First-principles data

Task: estimate the r2SCAN+U result for Y2MnFeO6 (space group P21/c).
Answer: current spin polarization along the optimal direction 0.0 %, largest altermagnetic band splitting 0.00 eV, average AM spin splitting 0.000 eV and stabilization energy of the best altermagnetic state over the best non-altermagnetic state -19.9 meV per magnetic atom

Q: What does r²SCAN give for Hf3Ni3Pb2Bi (space group Imm2)?
A: The mean atomic volume is 19.6 Å³ per atom.